Simulation summary

[r²SCAN on r²SCAN+rVV10 geometries] amorphous Al2O3 with 7.2 OH per nm², surface Al atom (bonded to 4 O, and to O of the adsorbate; 3.2 Å below the adsorbate-free surface's top heavy atom; one of 2 alike) beside reacted MeCHO (bonded to the surface, from which H2O came loose), coverage 0.90 per nm² (remark: one small patch, and a learned potential made the glass; the surface is metastable, as it has a lower form; other products may be lower): Bader effective charge of aluminum in the ground state = 2.49 e, Bader charge on core-ionised Al, counting the hole's positive charge = 2.93 e, initial-state Al 2p3/2 CLS range over like atoms (max − min) = 0.16 eV